Computed values

Be2PN3 (space group Cmc21)
functional: r²SCAN
remark: signs depend on the cell's orientation
piezoelectric strain coefficient (d15): 0.7 pC/N
piezoelectric strain coefficient (d24): 1.1 pC/N
piezoelectric strain coefficient (d31): 0.2 pC/N
piezoelectric strain coefficient (d32): 0.0 pC/N
piezoelectric strain coefficient (d33): -0.1 pC/N

Y11Nb3O24 (space group P1)
functional: r²SCAN
remark: signs depend on the cell's orientation
piezoelectric strain coefficient (d31): 1.2 pC/N
piezoelectric strain coefficient (d32): -1.0 pC/N
piezoelectric strain coefficient (d33): 2.9 pC/N
piezoelectric strain coefficient (d34): 14.1 pC/N
piezoelectric strain coefficient (d35): -2.3 pC/N
piezoelectric strain coefficient (d36): -4.8 pC/N

NiMnCr2O6 (space group R3)
functional: r²SCAN+U and HSE06
remark: signs depend on the cell's orientation
piezoelectric strain coefficient (d11): 1.0 pC/N
piezoelectric strain coefficient (d14): 0.8 pC/N
piezoelectric strain coefficient (d15): 1.3 pC/N
piezoelectric strain coefficient (d22): 0.3 pC/N
piezoelectric strain coefficient (d31): 0.0 pC/N
piezoelectric strain coefficient (d33): 0.2 pC/N

LaYO2Te (space group I4mm)
functional: r²SCAN
remark: signs depend on the cell's orientation
piezoelectric strain coefficient (d15): 62.9 pC/N
piezoelectric strain coefficient (d31): 1.7 pC/N
piezoelectric strain coefficient (d33): -1.3 pC/N

Li2In2SiS6 (space group Cc)
functional: r²SCAN
remark: signs depend on the cell's orientation
piezoelectric strain coefficient (d31): 0.6 pC/N
piezoelectric strain coefficient (d32): 3.1 pC/N
piezoelectric strain coefficient (d33): -4.5 pC/N
piezoelectric strain coefficient (d35): -3.4 pC/N

ZnInGaSe2S2 (space group C2)
functional: r²SCAN
remark: signs depend on the cell's orientation
piezoelectric strain coefficient (d34): 3.2 pC/N
piezoelectric strain coefficient (d36): -2.3 pC/N

epsilon-VO(PO4) (space group Cc)
functional: r²SCAN
remark: signs depend on the cell's orientation
piezoelectric strain coefficient (d11): 3.8 pC/N
piezoelectric strain coefficient (d12): -3.5 pC/N
piezoelectric strain coefficient (d13): 4.4 pC/N
piezoelectric strain coefficient (d15): 11.8 pC/N
piezoelectric strain coefficient (d24): 1.7 pC/N
piezoelectric strain coefficient (d26): 0.3 pC/N

TiV3O8 (space group P1)
functional: r²SCAN+U and HSE06
remark: signs depend on the cell's orientation
piezoelectric strain coefficient (d11): 0.7 pC/N
piezoelectric strain coefficient (d12): -0.2 pC/N
piezoelectric strain coefficient (d13): 0.1 pC/N
piezoelectric strain coefficient (d14): 0.9 pC/N
piezoelectric strain coefficient (d15): -1.3 pC/N
piezoelectric strain coefficient (d16): -0.9 pC/N

BaSrMo2O8 (space group I-4m2)
functional: r²SCAN
remark: signs depend on the cell's orientation
piezoelectric strain coefficient (d15): 3.3 pC/N
piezoelectric strain coefficient (d31): 0.1 pC/N

Bi10Mo3O24 (space group C2)
functional: r²SCAN
remark: signs depend on the cell's orientation
piezoelectric strain coefficient (d34): 1.2 pC/N
piezoelectric strain coefficient (d36): -5.6 pC/N

In2AlAsSe3 (space group Cm)
functional: r²SCAN+rVV10 and r²SCAN
remark: signs depend on the cell's orientation
piezoelectric strain coefficient (d11): -4.1 pC/N
piezoelectric strain coefficient (d12): -0.8 pC/N
piezoelectric strain coefficient (d13): 1.4 pC/N
piezoelectric strain coefficient (d15): -8.9 pC/N
piezoelectric strain coefficient (d24): 3.4 pC/N
piezoelectric strain coefficient (d26): -13.0 pC/N

Ca4EuO(BO3)3 (space group Cm)
functional: r²SCAN and HSE06
remark: signs depend on the cell's orientation
piezoelectric strain coefficient (d11): 1.8 pC/N
piezoelectric strain coefficient (d12): 3.3 pC/N
piezoelectric strain coefficient (d13): -3.2 pC/N
piezoelectric strain coefficient (d15): 6.4 pC/N
piezoelectric strain coefficient (d24): 9.2 pC/N
piezoelectric strain coefficient (d26): 15.9 pC/N

Ba4Ti11O26 (space group P1)
functional: r²SCAN
remark: signs depend on the cell's orientation
piezoelectric strain coefficient (d11): 1.3 pC/N
piezoelectric strain coefficient (d12): 0.9 pC/N
piezoelectric strain coefficient (d13): -0.2 pC/N
piezoelectric strain coefficient (d14): -1.1 pC/N
piezoelectric strain coefficient (d15): -1.6 pC/N
piezoelectric strain coefficient (d16): -10.7 pC/N

TaV2O6 (space group P1)
functional: r²SCAN+U and HSE06
remark: signs depend on the cell's orientation
piezoelectric strain coefficient (d21): 2.7 pC/N
piezoelectric strain coefficient (d22): -2.7 pC/N
piezoelectric strain coefficient (d23): -2.8 pC/N
piezoelectric strain coefficient (d24): -1.9 pC/N
piezoelectric strain coefficient (d25): 1.8 pC/N
piezoelectric strain coefficient (d26): -8.1 pC/N

SrAg2GeS4 (space group I222)
functional: r²SCAN
remark: signs depend on the cell's orientation
piezoelectric strain coefficient (d14): -8.9 pC/N
piezoelectric strain coefficient (d25): -1.1 pC/N
piezoelectric strain coefficient (d36): -5.1 pC/N

La3CdAlS7 (space group P63)
functional: r²SCAN
remark: signs depend on the cell's orientation
piezoelectric strain coefficient (d14): -0.2 pC/N
piezoelectric strain coefficient (d15): 2.5 pC/N
piezoelectric strain coefficient (d31): 18.4 pC/N
piezoelectric strain coefficient (d33): -53.8 pC/N

PtGeS (space group Pca21)
functional: r²SCAN
remark: signs depend on the cell's orientation
piezoelectric strain coefficient (d15): 2.9 pC/N
piezoelectric strain coefficient (d24): 0.2 pC/N
piezoelectric strain coefficient (d31): 1.2 pC/N
piezoelectric strain coefficient (d32): -1.1 pC/N
piezoelectric strain coefficient (d33): 0.0 pC/N

SrPbSiO4 (space group P212121)
functional: r²SCAN
remark: signs depend on the cell's orientation
piezoelectric strain coefficient (d14): 4.8 pC/N
piezoelectric strain coefficient (d25): 0.6 pC/N
piezoelectric strain coefficient (d36): 7.9 pC/N

Mg4MnSe5 (space group Cm)
functional: r²SCAN+rVV10 and HSE06
remark: signs depend on the cell's orientation
piezoelectric strain coefficient (d31): 1.9 pC/N
piezoelectric strain coefficient (d32): -3.9 pC/N
piezoelectric strain coefficient (d33): 2.1 pC/N
piezoelectric strain coefficient (d35): -5.9 pC/N

GaSiPS (space group P3m1)
functional: r²SCAN+rVV10 and r²SCAN
remark: signs depend on the cell's orientation
piezoelectric strain coefficient (d15): 4.7 pC/N
piezoelectric strain coefficient (d22): -0.3 pC/N
piezoelectric strain coefficient (d31): 0.1 pC/N
piezoelectric strain coefficient (d33): 0.2 pC/N

Sr5CaAl2O8F2 (space group Fmm2)
functional: r²SCAN
remark: signs depend on the cell's orientation
piezoelectric strain coefficient (d15): -1.9 pC/N
piezoelectric strain coefficient (d24): -2.9 pC/N
piezoelectric strain coefficient (d31): -0.2 pC/N
piezoelectric strain coefficient (d32): -1.9 pC/N
piezoelectric strain coefficient (d33): 2.6 pC/N

Bi2OS2 (space group Cmc21)
functional: r²SCAN
remark: signs depend on the cell's orientation
piezoelectric strain coefficient (d15): -38.2 pC/N
piezoelectric strain coefficient (d24): 26.2 pC/N
piezoelectric strain coefficient (d31): -4.8 pC/N
piezoelectric strain coefficient (d32): 35.5 pC/N
piezoelectric strain coefficient (d33): -51.8 pC/N

BaCa2SbAs (space group P4mm)
functional: r²SCAN+rVV10 and r²SCAN
remark: signs depend on the cell's orientation
piezoelectric strain coefficient (d15): 0.2 pC/N
piezoelectric strain coefficient (d31): 15.5 pC/N
piezoelectric strain coefficient (d33): -40.5 pC/N

Sr4BiPO (space group I4mm)
functional: r²SCAN+rVV10 and r²SCAN
remark: signs depend on the cell's orientation
piezoelectric strain coefficient (d15): -3.2 pC/N
piezoelectric strain coefficient (d31): -2.1 pC/N
piezoelectric strain coefficient (d33): 7.4 pC/N